DFT results

[PBEsol] a 6-atom Ni cluster on bare wurtzite ZnO(10-10), lowest form found, unreacted with the surface (remark: the same calculation in r2SCAN+rVV10 missed its lab check; rests on an intact structure that is metastable against reacting with the surface): reaction energy for dissociation into adsorbed fragments of 3 and 3 atoms = 1.44 eV